Rh3Si2 (P-3m1, no. 164), -2% (0001) biaxial strain by MACE-MPA-0 (machine-learned potential) -> lowest optical phonon at the zone centre (negative if imaginary) 176.9 cm⁻¹
ordered AlP0.5As0.5 (P-4m2, no. 115), sheared by +4.5% between the [100] and [001] axes by PBE -> lowest optical phonon at the zone centre (negative if imaginary) 120.5 cm⁻¹, mean electronic relative permittivity 8.846, long-wavelength refractive index (mean over directions) 2.974
α-quartz SiO2, -3% equibiaxial strain in (0001), other strain components zero by BKS (force field) -> lowest optical phonon at the zone centre (negative if imaginary) 185.4 cm⁻¹
ordered HgS0.5Se0.5 (P-4m2, no. 115), +0.5% [001] uniaxial strain by PBEsol -> lowest optical phonon at the zone centre (negative if imaginary) 18.78 cm⁻¹
rutile SnO2, sheared by +1.2% between the [100] and [001] axes by PBEsol -> lowest optical phonon at the zone centre (negative if imaginary) 102.7 cm⁻¹
PbGe7 (Pmm2, no. 25) by PBE -> lowest optical phonon at the zone centre (negative if imaginary) 26.86 cm⁻¹
CuBr (P4/nmm, no. 129), cell parameters taken from CuI by PBE+D3(BJ) -> lowest optical phonon at the zone centre (negative if imaginary) -32.85 cm⁻¹
Al4PAs2Sb (R3m, no. 160), +1% strain along the [0001] axis, no transverse cell relaxation by PBEsol -> lowest optical phonon at the zone centre (negative if imaginary) 48.18 cm⁻¹
Cs2Sn2Br3I3 (Pmmm, no. 47) by MACE-MPA-0+D3(BJ) (machine-learned potential) -> lowest optical phonon at the zone centre (negative if imaginary) -46.85 cm⁻¹
Pd3Cu (I4/mmm, no. 139) by PBEsol -> lowest optical phonon at the zone centre (negative if imaginary) 129.3 cm⁻¹
half-Heusler TiCoSb (F-43m, no. 216), -1.2% [110] uniaxial strain by PBEsol -> lowest optical phonon at the zone centre (negative if imaginary) 237.2 cm⁻¹, mean electronic relative permittivity 19.78, long-wavelength refractive index (mean over directions) 4.447
TiCo2Hg (Fm-3m), on the lattice of TiCo2Sn by PBE -> lowest optical phonon at the zone centre (negative if imaginary) 179.5 cm⁻¹